(010)-oriented WTa surface (#65), 9.3 Å film / GGA-PBEsol / density of states within about 0.2 eV of the Fermi energy: 0.806 states/eV per atom
Li2AuGa (F-43m), (110) surface, 10.9 Å film / r²SCAN / density of states within about 0.2 eV of the Fermi energy: 0.338 states/eV per atom
(010)-oriented CoB surface (#63), 14.3 Å film / GGA-PBEsol / density of states within about 0.2 eV of the Fermi energy: 0.494 states/eV per atom
TaLuS2Se2 (#6), sheet, 1 layer / DFT-LDA / density of states within about 0.2 eV of the Fermi energy: 0.135 states/eV per atom